First-principles data

monoclinic ZrO2 (space group P21/c), Hf on Zr's site next to Ti on Zr's site, charge -1, spin 1/2, about C1 symmetry, nucleus: Hf with 7 O at 2.07 to 2.26 Å, part of the defect, 3.43 Å from the atom with the most spin by DFT-HSE06 (remark: hardly checked against measurements for such a metal; the isotropic part lacks core polarization) → principal ¹⁷⁷Hf hyperfine value (smallest in size) -0.21 MHz, principal ¹⁷⁷Hf hyperfine value (middle in size) -0.37 MHz, principal ¹⁷⁷Hf hyperfine value (largest in size) -0.42 MHz